Q: What does DFT (PBEsol) give for a substitutional silicon impurity at the antimony site (site 2 of 3) in AuPd3La2Sb4 (C222) (substituted fraction x = 1/12)?
A: The DOS within ~0.4 eV of E_F is 0.371 states/eV per atom.

Q: What does vdW-DF3-opt2 give for a substitutional zirconium impurity at the molybdenum site in A15 Mo3Ge (substituted fraction x = 1/24)?
A: The DOS within ~0.4 eV of E_F is 0.504 states/eV per atom.

Q: What does AM05 give for Ba2CuO3 (Immm)?
A: The DOS within ~0.4 eV of E_F is 0.127 states/eV per atom.

Q: What does DFT (PBEsol) give for a substitutional indium impurity at the gold site in AuMg2BaSi (I4mm) (substituted fraction x = 1/5)?
A: The DOS within ~0.4 eV of E_F is 0.407 states/eV per atom.